compound  space group  case  functional  ΔE_sub [eV]
K2BiNbO6  Fm-3m  substitutional molybdenum impurity at the bismuth site, 1-in-4 replacement  PBEsol  -5.32
SiGe  P-6m2  B substituting for Si (next to 4 Si), 1 in 16  PBE  0.80